First-principles data

Hf(Ti) in Ti2PdAl8 (#123) (1 in every 8 substituted) was studied in r²SCAN-L, where its electronic DOS in a window of about ±0.4 eV centered on the Fermi energy equals 0.467 states/eV per atom. Within DFT-PBEsol, a neutral Sr vacancy (site 2 of 2) in SrAs (P-6m2) (32-atom cell, As-rich) is found to have a formation energy of 2.10 eV. The (11-20) surface of ordered Rb0.5K2.5As (#156) (film 14.4 angstroms in thickness) was studied in DFT-r2SCAN, where its γ_surf equals 0.27 J/m^2. Within r²SCAN+SOC, Ca(Ba) (6-fold site) in gurimite (barium orthovanadate) (16.7% Ca-doped) is found to have a calculated maximum bandgap in the neighbourhood of the Fermi energy of 4.162 eV and a calculated E_LUMO − E_HOMO of 4.162 eV. Measurements on undoped Ba3V2O8 (rhombohedral, R-3m) find an optical gap of 4.0 eV (fundamental absorption boundary, optical absorption). MgZr4Cu (#123) was studied in DFT-HSE06, where its calculated VBM–CBM gap equals 0.00 eV. Within DFT-r2SCAN, ZnGa2SeTe3 (#1) is found to have a shear modulus (VRH average) of 23.32 GPa, a modulus of elasticity (Hill average) of 57.86 GPa, a highest Γ-point phonon frequency of the simulation cell of 231.3 cm-1, a Poisson's ratio (Voigt–Reuss–Hill average) of 0.241, a polycrystalline longitudinal sound velocity of 3.535 km s⁻¹ and a transverse sound velocity v_t of the polycrystalline aggregate of 2.066 km s⁻¹. Within r²SCAN+D3(BJ), Bi(Se) (site 4 of 4) in Pt3TeSSe4 (#156) (1 in every 16 substituted) is found to have a ΔE_sub of 0.22 eV. Within DFT-HSE06, Au(Mo) in dimolybdenum carbide (Mo2C) (#162) (5.56% Au-doped) (remark: doubtful: the cell isn't fully relaxed) is found to have an electronic DOS in a window of about ±0.4 eV centered on the Fermi energy of 0.436 states/eV per atom.